First-principles data

Within r2SCAN+rVV10, tricarbonyl(cycloheptatriene)molybdenum adsorbed on a full inhibitor layer of ethanol (bound by EtOH → C2H5O* + ½ H2; 6.7 per nm²) on bare TiN(100) surface (cell footprint 1.78 nm²) (remark: not checked against measurements; its electronic state is in doubt) is found to have a molecular adsorption energy (negative if bound) of -0.49 eV.
Hydridodimethylaluminium adsorbed on a full inhibitor layer of (dimethylamino)trimethylsilane (bound by SiMe3(NMe2) + H* → SiC3H9* + C2H7N; 2.8 per nm²) on amorphous SiO2 with 4.1 OH per nm² (1.45 nm² cell) was studied in optB88-vdW//r2SCAN+rVV10 (remark: not checked against measurements; one patch of a glass that a learned potential made; the slab has a lower form), where its molecular adsorption energy (negative if bound) equals -0.79 eV.
H2 adsorbed on amorphous WO3 with 4.1 OH per nm² (a model of tungsten's native oxide), carrying the product of O-H* + Ru(tmm)(CO)3 → O-Ru(CO)3(tmm·H)* (cell footprint 1.46 nm²) was studied in r2SCAN+rVV10 (remark: not checked against measurements; one patch of a glass that a learned potential made), where its molecular adsorption energy (negative if bound) equals -0.08 eV.
Within rev-vdW-DF2//r2SCAN+rVV10, (cyclopentadienyl)tris(dimethylamido)hafnium adsorbed on a full inhibitor layer of 1-octanethiol (bound by OctSH + OH* → C8H17S* + H2O; 4.2 per nm²) on amorphous HfO$_2$ surface bearing 6.7 OH groups per nm² (cell footprint 1.19 nm²) (remark: not checked against measurements; one patch of a glass that a learned potential made) is found to have a molecular adsorption energy (negative if bound) of -0.64 eV.
Within rev-vdW-DF2//r2SCAN+rVV10, tricarbonyl(trimethylenemethane)ruthenium adsorbed on a full inhibitor layer of aniline (bound by aniline → C6H6N* + ½ H2; 3.7 per nm²), less one molecule per cell, on bare Cu(110) (1.08 nm² cell) (remark: not checked against measurements) is found to have a molecular adsorption energy (negative if bound) of -0.55 eV.
SiH2I2 adsorbed on a full inhibitor layer of butanethiol (bound by BuSH → C4H9S* + ½ H2; 6.1 per nm²) on bare W(110) surface (cell footprint 1.48 nm²) was studied in rev-vdW-DF2//r2SCAN+rVV10 (remark: not checked against measurements), where its molecular adsorption energy (negative if bound) equals -0.27 eV.
H2 adsorbed on amorphous MoO3 with 4.1 OH per nm² (a model of molybdenum's native oxide), carrying the product of Mo(cht)(CO)3 → Mo(cht)(CO)2* + CO (cell footprint 1.46 nm²) was studied in optB88-vdW//r2SCAN+rVV10 (remark: not checked against measurements; one patch of a glass that a learned potential made; the precursor's own reaction is doubtful; the reference surface relaxed to a lower form), where its molecular adsorption energy (negative if bound) equals -0.30 eV.
Mo(CO)6 adsorbed on a full inhibitor layer of diethyl sulfide (bound by Et2S → C2H5S* + C2H5*; 2.6 per nm²) on bare Mo(110) surface (cell footprint 1.54 nm²) was studied in r2SCAN+rVV10 (remark: not checked against measurements), where its molecular adsorption energy (negative if bound) equals -0.62 eV.
Within optB88-vdW//r2SCAN+rVV10, bis(ethylcyclopentadienyl)ruthenium adsorbed on a full inhibitor layer of phenol (bound by phenol → C6H5O* + H*; 1.7 per nm²), less one molecule per cell, on amorphous Si3N4 with 4.3 NH2 and 4.3 NH per nm² (1.16 nm² cell) (remark: not checked against measurements; one patch of a glass that a learned potential made; the slab has a lower form) is found to have a molecular adsorption energy (negative if bound) of -1.50 eV.
Within optB88-vdW//r2SCAN+rVV10, tricarbonyl(trimethylenemethane)ruthenium adsorbed on a full inhibitor layer of aniline (bound by aniline → C6H6N* + ½ H2; 4.0 per nm²), less one molecule per cell, on (0001)-oriented Ru with a (2×2) superstructure of hcp-bound O (one O per four surface Ru atoms) (cell footprint 1.76 nm²) (remark: not checked against measurements) is found to have a molecular adsorption energy (negative if bound) of -1.14 eV.
Within r2SCAN+rVV10, tetrakis(dimethylamido)hafnium adsorbed on a full inhibitor layer of ethanol (bound by EtOH + OH* → C2H5O* + H2O; 5.7 per nm²) on native oxide of Co metal (wurtzite CoO(0001) model, 5.7 bridging OH groups per nm²) (cell footprint 1.40 nm²) (remark: not checked against measurements) is found to have a molecular adsorption energy (negative if bound) of -0.66 eV.
MoCl5 adsorbed on a full inhibitor layer of FC6H4NH2 (bound by FC6H4NH2 + OH* → C6H5NF* + H2O; 3.6 per nm²) on amorphous Al2O3 with 7.2 OH per nm² (1.11 nm² cell) was studied in HSE06-D3(BJ)//r2SCAN+rVV10 (remark: not checked against measurements; one patch of a glass that a learned potential made; the adsorbed precursor is ionized, so this holds only at about one per cell; the slab has a lower form), where its molecular adsorption energy (negative if bound) equals -1.40 eV.
Within optB88-vdW//r2SCAN+rVV10, bis(ethylcyclopentadienyl)ruthenium adsorbed on a full inhibitor layer of (dimethylamino)trimethylsilane (bound by SiMe3(NMe2) → SiC5H14N* + ½ H2; 2.0 per nm²), less one molecule per cell, on bare tetragonal W$_2$N(001) (β-Mo$_2$N structure type) (cell footprint 1.46 nm²) (remark: not checked against measurements; its electronic state is in doubt; the slab has a lower form) is found to have a molecular adsorption energy (negative if bound) of -0.89 eV.
Within r2SCAN+rVV10, H2 adsorbed on hydroxylated monoclinic ZrO2(-111), with 4.5 bridging OH per nm², carrying the product of Ru(dmbd)(CO)3 → Ru(dmbd)(CO)2* + CO (cell footprint 1.33 nm²) (remark: not checked against measurements) is found to have a molecular adsorption energy (negative if bound) of -0.20 eV.